Formula	Symmetry	Theory	m_n* parallel to the (001) plane [mₑ]	c-axis electron effective mass [mₑ]
Cs4SiS4	P4_2/nmc	r²SCAN+rVV10	0.69	0.62
K3Rh3NpS8	R-3m	DFT (r2SCAN)	0.50	1.1